First-principles data

PBE predicts that trigonal InGaAlN3 [P3m1] (-0.75% biaxial strain parallel to (11-20)) has a lowest zone-center optical phonon frequency (negative if imaginary) of 116.2 cm⁻¹, an average high-frequency dielectric constant of 7.822 and a directionally averaged long-wavelength refractive index of 2.797. PBEsol gives trigonal palladium ditelluride [P-3m1] a lowest zone-center optical phonon frequency (negative if imaginary) of 81.04 cm⁻¹. EAM (force field) predicts that purple gold (AuAl2) (-1.5% axial strain in the [001] direction) has a lowest zone-center optical phonon frequency (negative if imaginary) of 161.7 cm⁻¹. PET-OMat-S (machine-learned potential) gives a two-dimensional crystal of titanium(IV) sulfide a lowest zone-center optical phonon frequency (negative if imaginary) of 54.46 cm⁻¹. PBEsol predicts that trigonal GaAlAsSb [P3m1] has a lowest zone-center optical phonon frequency (negative if imaginary) of 46.62 cm⁻¹. PBE gives rhombohedral Nb2CN [R-3m] (+1.6% axial strain in the [0001] direction) a lowest zone-center optical phonon frequency (negative if imaginary) of 155.5 cm⁻¹. MEAM (force field) gives osbornite (titanium mononitride) (+0.75% axial strain in the [111] direction) a lowest zone-center optical phonon frequency (negative if imaginary) of 541.4 cm⁻¹. SevenNet-l3i5 (machine-learned potential) predicts that tetragonal SrCdAsF [P4/nmm] has a lowest zone-center optical phonon frequency (negative if imaginary) of 49.54 cm⁻¹. LDA gives rhombohedral SnGeTe2 [R-3m] a lowest zone-center optical phonon frequency (negative if imaginary) of -45.55 cm⁻¹. PBE predicts that Li3P [P6/mmm] has a lowest zone-center optical phonon frequency (negative if imaginary) of 53.16 cm⁻¹, an average high-frequency dielectric constant of 5.147 and a directionally averaged long-wavelength refractive index of 2.269. PET-OMat-S (machine-learned potential) gives Pd2InSn [P4/mmm] a lowest zone-center optical phonon frequency (negative if imaginary) of 34.94 cm⁻¹. MACE-MPA-0 (machine-learned potential) gives tetragonal SmYAu2Bi4 [P4mm] a lowest zone-center optical phonon frequency (negative if imaginary) of 16.15 cm⁻¹.